Computed values

With r²SCAN+rVV10, we obtain for 2-atom Ru cluster on the clean buckled-dimer Ge(100)-p(2×2) surface (energetically lowest form found, including reactive binding to the surface) (remark: an atom lies within the surface; the lowest form lies wholly beneath the top layer; it reacts with the surface, and a lower structure may well be missing) a cluster net charge from Bader analysis of -0.70 e.